First-principles data

DD-r2SCANH run on Zn7SSe6 in Imm2, no. 44, neutral missing zinc atom (v_{Zn}) (site 3 of 4), supercell of 28 atoms (remark: doubtful: the moment doesn't fit the electron count, so bands are partly filled on this k-mesh) finished: calculated largest spacing between adjacent energy levels near the Fermi level = 1.870 eV, calculated HOMO-LUMO gap = 0.000 eV, total magnetic moment per cell = 1 μB, largest local spin magnetic moment μ_spin = 0.240 μB
sX-LDA run on RaI4 in P-1, no. 2, tellurium-on-iodine substitution (Te_{I}) (site 2 of 4), on 1 of 24 sublattice sites (remark: doubtful: the cells may differ in a second way, such as a distortion that only some of them made, so their differences needn't come from the stated change) finished: calculated largest spacing between adjacent energy levels near the Fermi level = 1.191 eV, calculated HOMO-LUMO gap = 1.191 eV
PBEsol run on Ga5AlP2Sb4 in P1, neutral Ga vacancy (site 3 of 3), 24-atom cell finished: calculated largest spacing between adjacent energy levels near the Fermi level = 0.266 eV, calculated HOMO-LUMO gap = 0.000 eV
r2SCAN run on Cd3SnTe4 in I-42m, neutral Sn vacancy, 32-atom cell (remark: doubtful: the moment doesn't fit the electron count, so bands are partly filled on this k-mesh) finished: calculated largest spacing between adjacent energy levels near the Fermi level = 0.655 eV, calculated HOMO-LUMO gap = 0.000 eV